ωB97M-V/SMD//B3LYP-D4 with no outer waters and a literature proton hydration energy predicts that the aqueous half-reaction [CuF(H2O)5]⁺ + e⁻ ⇌ [CuF(H2O)2] + 3 H2O (remark: this method missed its lab check; the method's mean absolute error on like measurements is 0.49 V) has a standard-state reduction potential referenced to SHE of 0.50 V. r²SCAN+rVV10//rev-vdW-DF2 gives an adlayer of EtCp on Rh(211) (1.78 nm² cell) (remark: not checked against measurements; at best metastable in rev-vdW-DF2; a forced packing, past saturation; the slab's lower magnetic state isn't used) a mean formation energy per adsorbate at 4.5 per nm², against CH4(g) and H2(g) of 6.91 eV. PBEsol on rescaled r²SCAN geometries predicts that a free-standing 0.31 nm thick (111) film of NiSi2 [Fm-3m] (3 atomic layers, both faces Si-terminated and cut 0.78 Å above the next Ni layer, 300 K, current along [10-1]) (remark: not checked against measurements) has a width-normalized ballistic conductance of 4.25 G₀/nm, a G_ballistic/A of 1.06 ×10¹⁵ S/m², a (G_bal/A)/(G_bal/A)_bulk of 1.81 and a bulk-normalized conductivity (CRTA, same τ as bulk) of 1.72. r²SCAN+rVV10 gives MoOCl4 adsorbed on amorphous Ta2O5 surface bearing 4.7 OH groups per nm² (surface cell area 1.27 nm²) (remark: includes a surface proton's move; one patch of a glass that a learned potential made; the slab has a lower form) a shortest distance from the molecule's Mo to the surface's O of 2.03 Å, a shortest distance from the molecule's Cl to the surface's H of 2.07 Å, a largest relative Mo–Cl bond length change (elongation) in the adsorbed molecule of 9 % and a total Bader charge of the adsorbed molecule of -0.17 e.